Calculated properties

Task: estimate the PET-MAD-S 1.6+D3(BJ) (machine-learned potential) result for Al₂Ga₂TeSe₂S (Pm, no. 6).
Answer: bulk modulus 29 GPa

Task: estimate the vdW-DF2 result for MgAlBF₈ (Cm, no. 8).
Answer: formation energy -3.51 eV/atom